Computed values

1. Si(100)-(2×1) with coadsorbed NH2 and H (one pair per dimer, all NH2 along one edge of the dimer row), band of the antisymmetric C-H stretch of CH3 bonded to Si (6 modes per cell) at the reacting site after the step N-H* + SiMe3(NMe2) → N-SiMe3* + HNMe2, 1.2 nm² cell: GGA-PBEsol (remark: not checked against measurements; the product may have lower forms) surface-normal component of the infrared intensity per cell 13 km/mol
2. amorphous SiO2 surface carrying 4.1 × 10¹⁴ OH/cm², band of the antisymmetric C-H stretch of CH3 bonded to N (4 modes per cell) at the reacting site after the step O-H* + O-Hf(NEtMe)3* → (O)2Hf(NEtMe)2* + HNEtMe (earlier: Hf(NEtMe)4 binds at O-H and loses NEtMe as HNEtMe), 1.5 nm² cell: GGA-PBEsol (remark: not checked against measurements; one small patch, and a learned potential made the glass; the product may have lower forms; rough, from few k-points) sum of the two in-plane components of the infrared intensity per cell 72 km/mol